Computed values

Task: estimate the r2SCAN+rVV10//rev-vdW-DF2 result for the reaction cyclo[C(CC)CCCHCHCH]* → cyclo[C(C)CCCHCHCH]* + C* on Ru(10-15) (remark: not checked against measurements).
Answer: energy of reaction with all species adsorbed separately -0.20 eV

Q: What does scalar-relativistic r2SCAN give for the cadmium–bismuth neutral-atom pair in isolation (lowest electronic state obtained, classical binary collision, repulsive part of the potential only, bismuth on cadmium at rest, incident energy in the lab frame) (remark: not checked against measurements)?
A: The nuclear stopping cross section per target atom at a projectile energy of 286 eV is 766 eV Å², the nuclear stopping cross section per target atom at a projectile energy of 858 eV is 1520 eV Å², the nuclear stopping cross section per target atom at a projectile energy of 2859 eV is 2940 eV Å² and the nuclear stopping cross section per target atom at a projectile energy of 8577 eV is 4950 eV Å².

Task: estimate the ωB97M(2)//PBE0-D3(BJ) result for the gas-phase reaction PH2(tBu) + NH3 → PH2(NH2) + isobutane (remark: not checked against measurements).
Answer: ΔH(298 K) of reaction 3.2 kJ mol⁻¹

Q: What does PBEsol on HSE06 geometries give for a substitutional Ti impurity at the Si site in β-Si3N4 (space group #176) (charge -2, spin 1, about Cs symmetry, nucleus: Si with 4 N at 1.67 to 1.76 Å, 3.32 Å from the atom with the most spin, mean of 2 alike)?
A: The N↑ − N↓ in the atom's Voronoi cell is 0.008 electrons.

Q: What does optB86b-vdW give for a 5-layer stack of WS2 in AbA CaC BcB AbA BaB stacking (stacking order: bottom → top, anions: uppercase) (remark: not checked against measurements)?
A: The calculated band gap Eg is 1.06 eV.

Task: estimate the hybrid DFT (HSE06) result for an interstitial Mo atom in 4H-SiC (total spin moment of 1 μB in the +1 charge state and 0 μB in the 0 charge state) (remark: such values missed their lab check).
Answer: Franck–Condon relaxation energy in charge state +1 after a vertical transition from charge state 0 0.40 eV, S (q = +1, from the q = 0 geometry) 7.6, effective mode energy in charge state +1, one-dimensional +1/0 configuration coordinate 45 meV, Franck–Condon relaxation energy in charge state 0 after a vertical transition from charge state +1 0.36 eV, S (q = 0, from the q = +1 geometry) 6.6 and effective mode energy in charge state 0, one-dimensional +1/0 configuration coordinate 47 meV

Q: What does hybrid DFT (HSE06) give for missing N atom near the interface of an Al2O3 film on GaN(0001) (depth 1.5 Å in the GaN, Ga-polar (0001) face against Al2O3, interface 1) (remark: one site in one model; a metastable level; the defect moves or rebonds away from this site; includes a wider rearrangement of the stack; this method missed its lab check)?
A: The Et − Ev (+3/+2), GaN is 2.05 eV and the Et − Ev (+2/+1), GaN is 0.92 eV.

Q: What does optB88-vdW//rev-vdW-DF2 give for the Si-terminated MoSi2(10-11) slab (hexagonal bulk structure) with MoO2Br2 adsorbed (remark: the same calculation in rev-vdW-DF2 missed its lab check on binding energies)?
A: The Gibbs free energy change on adsorption (harmonic) at 200 °C and 10 Pa is -1.96 eV, the Gibbs free energy change on adsorption (harmonic) at 300 °C and 10 Pa is -1.66 eV and the Gibbs free energy change on adsorption (harmonic) at 400 °C and 10 Pa is -1.38 eV.

Task: estimate the r2SCAN-D4//ωB97X-D3(BJ) result for the gas-phase dissociative ionization e⁻ + Ti(NMe2)(OH)2 → Ti(NMe2)(OH) + OH⁺ + 2 e⁻ (remark: not checked against measurements).
Answer: thermodynamic energy threshold E_thr at 0 K 18.25 eV

Task: estimate the HSE06 on r2SCAN+rVV10 geometries result for Zn-Zr co-doped wurtzite GaN with 16.7% Zn and 16.7% Zr on the cation sites (zero stress, single Ga32Zn8Zr8N48 SQS, homogeneous polarization switching via the nonpolar h-BN-like phase).
Answer: calculated band gap Eg (at the transition state) 2.30 eV

Q: What does HSE06-D3(BJ)//r2SCAN+rVV10 give for the reaction Al(HCOO)2* + F* + HCOOH(g) → Al(HCOO)3* + HF(g) at a top Al atom (originally bonded to 2 O and 2 F) on amorphous Al2O3 with 7.2 F/nm² (periodic surface cell, 1.11 nm² in area) (remark: not checked against measurements; a state may be metastable; one patch of a glass that a learned potential made; the surface is metastable, as it has a lower form)?
A: The energy of reaction for ligand uptake is -0.20 eV.

Task: estimate the r2SCAN with HSE06 band edges result for a substitutional Sn impurity at the Y site in rhombohedral YOF (space group #166) (remark: this method missed its lab check on levels).
Answer: zero-phonon line (ZPL) for hole capture at q = -1 3.56 eV, relaxation energy for hole capture in charge state -1 1.40 eV, average phonon energy for hole capture in charge state -1 51 meV, lower-bound estimate of the Huang–Rhys parameter S for hole trapping in charge state -1 27.4, classical barrier height Eb for nonradiative h⁺ capture at q = -1 0.83 eV and luminescence band width at 300 K for capture of a hole by the defect with charge -1 0.73 eV

Task: estimate the ωB97X-D3(BJ) result for gaseous SiH3(iBu)⁺ (doublet, cation of: isobutylsilane).
Answer: Hirshfeld charge on Si 0.50 e, Hirshfeld charge of each terminal hydrogen attached directly to the central silicon -0.02 e, Hirshfeld charge on the isobutyl ligand 0.57 e, spin population (Hirshfeld) of the silicon atom 0.23, Hirshfeld atomic spin population of each lone hydrogen atom on the central silicon 0.02 and Hirshfeld spin population on the isobutyl ligand 0.72

Q: What does PBE0-D3(BJ)//ωB97X-D3(BJ) give for the gas-phase ion-pair formation e⁻ + SiCpF2 → SiF2⁻ + Cp⁺ + e⁻ (remark: not checked against measurements)?
A: The thermodynamic energy threshold E_thr at 0 K is 8.96 eV.

Q: What does PBEsol ΔSCF on HSE06 geometries give for a Si atom (bonded to 4 O at 1.59 to 1.82 Å; 2.9 Å from the defect's centre; 6.1 Å into the amorphous SiO2 from the interface) at an O vacancy (charge +2; 4.6 Å into the amorphous SiO2 from the interface) in a stack of orthorhombic Hf0.5Zr0.5O2(100) on amorphous SiO2 (remark: atoms' shifts narrowly missed their lab check; one small model of the interface; the alloy is an ordered stand-in; atoms move off their sites; the frozen core made Si's shifts 12% too large in test molecules)?
A: The screening contribution to the Si 2p binding-energy shift with respect to the average inside the a-SiO2 without the defect is -0.05 eV.

Q: What does hybrid DFT (HSE06) give for a substitutional Cu impurity at the Ta site in Ta3N5 (space group #63) (occupying 8f with 6 N neighbours at an average 2.09 Å) (remark: less sure for a partly filled d or f shell; this method missed its lab check)?
A: The (1+/2+) thermodynamic transition level above the valence band edge is 0.87 eV, the (1+/2+) thermodynamic transition level below the conduction band edge is 1.40 eV, the (3−/1+) thermodynamic transition level above the valence band edge is 1.36 eV and the (3−/1+) thermodynamic transition level below the conduction band edge is 0.91 eV.